Simulation summary

DFT (PBEsol) gives ThOSe (space group P4/nmm, No. 129) a ρ<sub>calc</sub> of 9.730 g cm⁻³, an average nearest-neighbor distance of 2.622 Å, a lattice parameter a of 3.997 Å, a cell parameter along the c axis of 6.987 Å and an average nearest-neighbor distance at the 13-coordinate Se site of 3.232 Å. Measurements on it find a density of 9.61 g/cm³ (PbFCl type, directly measured density) and a = 4.038, c = 7.03 Å (PbFCl type).
DFT (PBE) gives Al<sub>3</sub>BN<sub>2</sub>As<sub>2</sub> (space group Pmm2, No. 25) a ρ<sub>calc</sub> of 3.878 g cm⁻³, an average nearest-neighbor distance of 2.059 Å, a lattice parameter a of 3.433 Å, a lattice constant b of 3.445 Å, a cell parameter along the c axis of 9.762 Å and an average nearest-neighbor distance at the 4-coordinate N site of 1.948 Å.